First-principles data

compound & symmetry & method & remark & result \\
\hline
LaCuO2 & P63/mmc & r2SCAN meta-GGA & doubtful: two programs disagree under PBEsol & hole conductivity effective mass (directional harmonic mean) 2.095 m_0 \\
Cs₂Hg₂Br₂I₃Cl & Pm & PBEsol+D3(BJ) & doubtful & hole conductivity effective mass (directional harmonic mean) 2.021 m_0 \\
NaGeAs & P3m1 & r2SCAN meta-GGA & - & hole conductivity effective mass (directional harmonic mean) 0.387 m_0 \\
ScSbSe₃ & P2₁/m & DFT (PBEsol) & - & hole conductivity effective mass (directional harmonic mean) 0.426 m_0; Voigt–Reuss–Hill shear modulus 14.31 GPa; isotropic Young's modulus in the Voigt–Reuss–Hill (VRH) scheme 36.53 GPa; VRH Poisson's ratio 0.276; speed of sound (longitudinal, polycrystalline) 3.025 km/s \\
KAcSeTe & R3m & BEEF-vdW & - & hole conductivity effective mass (directional harmonic mean) 0.608 m_0 \\
CdAsP & C2 & DFT (PBEsol) & doubtful & hole conductivity effective mass (directional harmonic mean) 0.724 m_0 \\
BeCdHg₃Te₅ & P1 & DFT (PBEsol) & doubtful: the gap is so narrow that the bands may be inverted & hole conductivity effective mass (directional harmonic mean) 0.071 m_0 \\
FrPtH & Cmcm & optB88-vdW & doubtful & hole conductivity effective mass (directional harmonic mean) 0.707 m_0 \\